We ran r2SCAN+rVV10 on SrNi2Ge2 in I4/mmm and found that its volume is 17.5 A^3/atom.